Calculated properties

WIrRu2O8 in P2/m | rSCAN (remark: doubtful: it includes the strain energy of another functional's geometry) | ΔH_mix relative to WRu3O8 (P2/m) and WIr3O8 (P2/m) 0.979 meV per atom